Calculated properties

r²SCAN predicts that the (11-22) surface of hexagonal Mn5Si3 (space group P63/mcm) has a work function of 4.3 eV. optB86b-vdW gives K$_2$Pt$_2$Ge (space group No. 164) a net magnetic moment of 0.0 μB/atom. HSE gives InAl$_3$Sb$_4$ (space group No. 215) a calculated least direct gap of 1.51 eV. r²SCAN gives LiCa$_2$NiN$_2$ (space group No. 47) a bulk modulus of 87 GPa. r²SCAN+rVV10 gives Sn$_4$(CO$_3$)Br$_6$·H$_2$O (space group No. 11) a density of 4.78 g/cm³, an energy above competing phases of 71 meV/atom and a cohesive energy of 3.78 eV/atom. r²SCAN+U predicts that K3V3O8 (space group P-3m1) has a swelling on filling with Li of 2.6 %, a mean voltage on filling with Li of 1.17 V, an energy above rivals once filled with Li of 58 meV per atom, a Li atoms taken up per formula unit of 1 and a mean binding energy of Li in the voids of 1.17 eV. r²SCAN predicts that Cs$_2$SrF$_4$ (space group No. 139) has a formation energy of -3.4 eV/atom. HSE predicts that AgZnGaTe$_3$ (space group No. 81) has a calculated band gap of 1.2 eV. r²SCAN predicts that Zr2Ge3 (space group Immm) has a formation energy of -0.7 eV/atom. RPA, on RPBE's structures predicts that the (110) face of full-Heusler Co$_2$FeAl (sites: 1) has an adsorption energy of CH3 in the RPA of 0.20 eV. r²SCAN+U gives the neutral point defect V$_\text{O}$ in Ni$_2$Mn$_3$O$_8$ (space group No. 12) a change of the net moment by a vacancy of 2 μB. rev-vdW-DF2 gives the (0001) surface of nevskite (BiSe) (space group P-3m1) a work function of 5.1 eV. r²SCAN+rVV10 predicts that the neutral point defect V$_\text{Se}$ in Cd$_5$Se$_4$S (space group No. 156) (Se-rich) has a formation energy of 2.9 eV. r²SCAN predicts that Bi$_6$OsO$_{12}$ (space group No. 148) has a density of 9.38 g/cm³, an energy above competing phases of 10 meV/atom, a cohesive energy of 4.20 eV/atom and a states at Fermi level of 0.14 per eV per atom. r²SCAN predicts that Na$_2$ReO$_3$ (space group No. 193) has a bulk modulus of 58 GPa. r²SCAN+U predicts that M'-type LuTaO$_4$ has a net magnetic moment of 0.0 μB/atom.